Calculated properties

indium phosphide (space group F-43m), H interstitial at the In-core 90° Shockley partial dislocation, Burgers vector 1/6⟨112⟩, line along ⟨110⟩, glide plane (111), core structure: glide set, with the double-period reconstruction, one defect per 16.7 Å of line by DFT (r2SCAN) => distance from H to its nearest atom (at the core, charge +1) 1.81 Å, Löwdin charge of H (at the core, charge +1) -0.16 e, distance of its best site from the core's centre (charge +1) 2.2 Å, excess Voronoi volume of its best site in the clean core (charge +1) 1.1 %